First-principles data

BiSbTe$_{3}$ (space group R$\bar{3}$m), two-dimensional structure, 1L nanosheet; r2SCAN+D4; electron effective mass m* 0.11 m₀